Task: estimate the r2SCAN+rVV10 result for a C atom (in C4F5; bonded to F and 2 C, and to Si of the surface) of reacted hexafluorobutadiene (split into C4F5 (on Ni and Si) and F (on Si)) on bare NiSi(010), in the setting Pnma, whose b is the shortest axis (coverage 0.89 per nm²) (remark: the thin slab distorts; the surface is metastable, as it has a lower form; other products may be lower).
Answer: bond length C-F 1.40 Å, shortest bond length C-C 1.50 Å, longest bond length C-C 1.54 Å, bond length C-Si (to the surface) 1.98 Å and height above the adsorbate-free surface's top heavy atom 1.6 Å

Q: What does r2SCAN+rVV10 give for a C atom (bonded to F, and to O and Ir of the surface) of intact adsorbed CF on O-covered Ir(111) (0.25 ML, fcc sites, 2×2) (adsorbate coverage of 0.98 per nm²) (remark: at best metastable, as a reacted form is lower; a bond of the surface opens)?
A: The bond length C-F is 1.32 Å, the bond length C-O (to the surface) is 1.25 Å, the bond length C-Ir (to the surface) is 1.96 Å and the height above the adsorbate-free surface's top heavy atom is 0.7 Å.

Task: estimate the r2SCAN+rVV10 result for a C atom (in C4F3; bonded to F and 2 C) of reacted hexafluorobutadiene (split into C4F3 (on Si and Ti) and 3 × F (on Ti)) on clean C54 TiSi₂(001) surface (adsorbate coverage of 0.64 per nm²) (remark: the thin slab distorts; the surface is metastable, as it has a lower form; other products may be lower).
Answer: bond length C-F 1.33 Å, shortest bond length C-C 1.37 Å, longest bond length C-C 1.43 Å and height above the adsorbate-free surface's top heavy atom 2.3 Å

Task: estimate the r2SCAN+rVV10 result for a C atom (bonded to 4 F) of gaseous carbon tetrafluoride (CF4) (isolated, in vacuum).
Answer: bond length C-F 1.32 Å

Q: What does r2SCAN+rVV10 give for a C atom (in C4F3; bonded to F and 2 C, and to W of the surface) of reacted hexafluorobutadiene (split into 3 × F (on W) and C4F3 (on W)) on bare W(110) slab (adsorbate coverage of 0.88 per nm²) (remark: other products may be lower)?
A: The bond length C-F is 1.33 Å, the shortest bond length C-C is 1.40 Å, the longest bond length C-C is 1.44 Å, the bond length C-W (to the surface) is 2.39 Å and the height above the adsorbate-free surface's top heavy atom is 2.3 Å.

Task: estimate the r2SCAN+rVV10 result for a C atom (in C2H2F3O2; bonded to 3 F and C) of reacted CF3COOH (turned into C2H2F3O2 (with H from the slab, on Ru)) on Ru(0001), with a full layer of H in fcc hollows (coverage 0.99 per nm²) (remark: other products may be lower).
Answer: bond length C-F 1.34 Å, bond length C-C 1.53 Å and height above the adsorbate-free surface's top heavy atom 3.7 Å

Q: What does r2SCAN+rVV10 give for a C atom (in C4F5; bonded to 2 F and C; 2.6 Å above the adsorbate-free surface's top heavy atom) of reacted hexafluorobutadiene (split into C4F5 (on Si) and F (on Si)) on Si(100)-(2×1), with one H on each dimer atom (coverage 0.85 per nm²) (remark: other products may be lower)?
A: The bond length C-F is 1.31 Å and the bond length C-C is 1.33 Å.

Task: estimate the r2SCAN+rVV10 result for a C atom (in C4F5; bonded to 2 F and 2 C) of reacted hexafluorobutadiene (split into C5H3F5 (with CH3 from the slab, with no bond to the surface) and F (on Si)) on a-SiO₂ with CH₃ bonded to surface Si at 4.1 groups/nm² (adsorbate coverage of 0.69 per nm²) (remark: one small patch, and a learned potential made the glass; other products may be lower).
Answer: bond length C-F 1.36 Å, shortest bond length C-C 1.43 Å, longest bond length C-C 1.48 Å and height above the adsorbate-free surface's top heavy atom -0.4 Å